Simulation summary

amorphous Sn₀.₄₃Ga₀.₃₇Zn₀.₂O₁.₆₁₅ was studied in r2SCAN+rVV10 (remark: a learned potential made the glass), where its ρ equals 6.077 g cm⁻³, its Young modulus equals 125 GPa, its cation coordination number (mean) equals 5.16, its average bond distance equals 2.001 Å and its formation energy equals -1.82 eV per atom.